| compound | symmetry | theory | volume [Å³/atom] |
|---|---|---|---|
| Ta2RhPt | Cmmm | MACE-MPA-0 (machine-learned potential) | 16.2 |